Calculated properties

Task: estimate the DFT (LDA) result for monolayer Ga2S3 in the α-In2Se3 structure (biaxial strain: +4%, polarization reversal: uniform, lattice: fixed) (remark: not checked against measurements).
Answer: switching barrier 76.85 meV per 5-atom cell